TPSS run on strontium tantalum oxide (SrTa4O11) (space group P6322, hexagonal) (remark: doubtful: it includes the strain energy of another functional's geometry) finished: formation energy = -2.96 eV per atom